Calculated properties

* Heusler TiRu2Al [Fm-3m, #225]: r2SCAN meta-GGA average volume per atom 14 Å³ per atom
* rhombohedral LaCuO3: SevenNet-l3i5 (machine-learned potential) (remark: without LO-TO splitting) highest phonon wavenumber at q = 0 (without LO–TO splitting) 506 cm^-1